When CrN₄Ti₄ (space group I4/m) is calculated with LDA, the density of states within about 0.4 eV of the Fermi energy is 0.454 states/eV per atom, the near-E_F spin polarization is -10.07 % and the largest on-site spin moment is 0.557 μ_B. We ran HSE06 on Ga₃IrScSn₂Y₂ (space group Amm2) and found that its density of states within about 0.4 eV of the Fermi energy is 0.255 states/eV per atom. We ran HISS on Ga₂LuNi (space group Cmcm) and found that its density of states within about 0.4 eV of the Fermi energy is 0.287 states/eV per atom. When rock-salt InSe is calculated with PBEsol, the density of states within about 0.4 eV of the Fermi energy is 0.448 states/eV per atom. When the Pb(Mo) defect in β-Ge₂Mo (dopant: Pb, 6.25%) is calculated with PBEsol, the density of states within about 0.4 eV of the Fermi energy is 0.310 states/eV per atom. When Zn substituting for In (next to 3 Cu, 6 In and 2 Ni) in NiCuIn3 (space group P3m1) (1 in 18) is calculated with HSE06, the density of states within about 0.4 eV of the Fermi energy is 0.190 states/eV per atom. When Ba4BiSe2 (space group I41/amd) is calculated with BEEF-vdW (remark: doubtful: the average over energy may be far from the value at the Fermi level itself, and can even change the other way), the density of states within about 0.4 eV of the Fermi energy is 0.666 states/eV per atom. When the neutral Cᵢ defect in BaCu₂GaS₄ (space group I4̄2m) (32-atom host supercell) is calculated with optB88-vdW, the density of states within about 0.4 eV of the Fermi energy is 0.332 states/eV per atom. When AlGa₂N₃Zr₆ (space group C2/m) is calculated with r2SCAN+D3(BJ), the density of states within about 0.4 eV of the Fermi energy is 0.350 states/eV per atom and the formation energy referenced to the R3̄m phases of Zr₂GaN and Zr₂AlN is 4.875 meV per atom. When the Y(Zr) defect in InSb₂Zr (space group Amm2) (1 out of 6) is calculated with HSE06, the density of states within about 0.4 eV of the Fermi energy is 0.298 states/eV per atom. We ran HSE06 on the neutral Al(Ti) defect in Al₁₆Ru₇Ti₆ (space group Fm3̄m) (29-atom host supercell) and found that its density of states within about 0.4 eV of the Fermi energy is 0.327 states/eV per atom. We ran PBEsol on the Se(O) defect (site 4 of 4) in MgO₄Ti₂ (space group R3m) (1 out of 16) and found that its density of states within about 0.4 eV of the Fermi energy is 0.450 states/eV per atom.